We ran DFT (PBEsol) on PtSeO4 (I-4) and found that its shear modulus (Hill average) is 32.19 GPa, its Young's modulus (Hill average) is 79.67 GPa, its elastic constant C11 is 188.0 GPa, its elastic constant C12 is -22.40 GPa, its elastic constant C13 is 31.38 GPa and its elastic constant C33 is 49.69 GPa.
When Os₂S₅ (C2/m) is calculated with DFT (PBEsol), the shear modulus (Hill average) is 29.79 GPa, the Young's modulus (Hill average) is 74.71 GPa, the Poisson's ratio (Hill average) is 0.254, the longitudinal speed of sound in a polycrystal is 3.725 km/s, the transverse speed of sound in a polycrystal is 2.139 km/s and the elastic Debye temperature is 261.9 K.
When Sc₆Ga₂N (Fm3̄m) is calculated with PET-OMat-S (machine-learned potential), the shear modulus (Hill average) is 57.06 GPa, the Young's modulus (Hill average) is 138.6 GPa, the elastic constant C11 is 146.6 GPa, the elastic constant C12 is 47.87 GPa, the elastic constant C44 is 62.87 GPa and the Poisson's ratio (Hill average) is 0.214.
We ran PET-MAD-S 1.6 (machine-learned potential) on Ti₃MoRu₄ (Pmmm) and found that its shear modulus (Hill average) is 81.60 GPa, its Young's modulus (Hill average) is 211.4 GPa, its Poisson's ratio (Hill average) is 0.295, its longitudinal speed of sound in a polycrystal is 5.555 km/s, its transverse speed of sound in a polycrystal is 2.994 km/s and its elastic Debye temperature is 406.4 K.
When ZrGeO4 (I41/amd) is calculated with r2SCAN meta-GGA, the shear modulus (Hill average) is 90.41 GPa, the Young's modulus (Hill average) is 237.5 GPa, the elastic constant C11 is 372.9 GPa, the elastic constant C12 is 82.89 GPa, the elastic constant C13 is 145.5 GPa and the elastic constant C33 is 440.7 GPa.
We ran DFT (PBEsol) on Al₂GaN₃ (P3̄m1) and found that its shear modulus (Hill average) is 193.3 GPa, its Young's modulus (Hill average) is 462.2 GPa, its elastic constant C11 is 567.6 GPa, its elastic constant C12 is 120.0 GPa and its elastic constant C13 is 71.43 GPa.
We ran r2SCAN meta-GGA on Ba2NF (R-3m) and found that its shear modulus (Hill average) is 25.36 GPa, its Young's modulus (Hill average) is 65.58 GPa, its elastic constant C11 is 94.44 GPa, its elastic constant C12 is 36.54 GPa and its elastic constant C13 is 35.82 GPa.
When Li₂BaSbP (I4mm) is calculated with DFT (PBEsol) (remark: doubtful: the cell is unstable against strain in DFT), the shear modulus (Hill average) is 32.60 GPa, the Young's modulus (Hill average) is 76.54 GPa, the elastic constant C11 is 90.55 GPa, the elastic constant C12 is 17.57 GPa, the elastic constant C13 is 20.08 GPa and the elastic constant C33 is 60.67 GPa.